First-principles data

Compound & System & Theory & Remark & a_iso(²⁷Al) [MHz] & Axial part b of the aluminum-27 hyperfine interaction (A∥ = A_iso + 2b) [MHz] \\
\hline
w-AlN & complex formed by Ge on the Al site and Ge on the Al site, charge +1, spin 1/2, about Cs symmetry, nucleus: Al with 4 N at 1.87 to 1.89 Å, 3.17 Å from the atom with the most spin, mean of 2 alike & DD-PBE0 on HSE06 geometries & this charge is never the stable one; the isotropic part lacks core polarization & -8.96 & -0.36 \\
sapphire (Al₂O₃) & complex formed by C on the Al site and Cl on the O site, charge +1, spin 1/2, about C1 symmetry, nucleus: Al with 6 O at 1.85 to 2.17 Å, 2.8 Å from the atom with the most spin & hybrid DFT (HSE06) & the isotropic part lacks core polarization & 11.7 & 1.21 \\